{"compound": "Pd4Au3Zn", "space_group": "P4/mmm", "system": "(110) surface", "method": "RPBE", "remark": "on the Pd2AuZn side of (110), next to Pd", "barrier to splitting adsorbed H2S in RPBE [eV]": 0.35, "transition-state energy for splitting H2S in RPBE [eV]": -0.056, "energy of H2S's fragments side by side in RPBE [eV]": -0.79}